Sr2HfZrO6 (P4/m) | hybrid DFT (HSE06) (remark: doubtful: it includes the strain energy of another functional's geometry) | excess enthalpy over a mechanical mixture of Pmc21 SrZrO3 and Pmc21 SrHfO3 0.747 meV atom⁻¹
CaZnW2O8 (I-4) | DFT-PBEsol (remark: doubtful) | hole effective mass (harmonic mean over directions) 2.007 m₀
Na4FeO3 (Cc), neutral point defect V_O (site 1 of 3), supercell size: 32 atoms | DD-RSH-CAM | calculated maximum gap around the Fermi energy 0.939 eV | calculated HOMO-LUMO gap 0.939 eV | net spin magnetic moment per cell 16 μ_B | maximum local spin moment 3.723 μ_B
Fe12CoNiPt2 (I4/mmm) | DFT (LDA) | magnetic moment 2.22 Bohr magnetons per atom
Zr3GeSi (C2/m), Sb substituting for Si, 1 in 6 | TM | density of electronic states g(E) within roughly 0.4 eV on either side of the Fermi level 0.703 states/eV per atom
ordered Ga0.5Al0.5Sb (R3m), point defect Ge_Ga (site 2 of 2), sublattice concentration 1/8 | DFT (r2SCAN) | unit-cell parameter a 4.378 Å | unit-cell edge length c 42.55 Å | average of the 4 shortest interatomic distances from the doping site 2.713 Å | atomic volume change ΔΩ/Ω_0 0.909 %
Ta2MnFe (P4/mmm) | DFT (LDA) | density of electronic states g(E) within roughly 0.2 eV on either side of the Fermi level 0.717 states/eV per atom | mean magnitude of the group velocity on the Fermi surface 3.433 10⁵ m/s | spin polarisation near the Fermi level 53.86 % | maximum local spin moment 0.839 μ_B
Ni2AgIn2, thin (0001)-oriented layer, thickness: approx. 10 Å, indexing: ordered cell, substitution: Pd for outermost In | hybrid DFT (HSE06) | calculated VBM–CBM gap 0.00 eV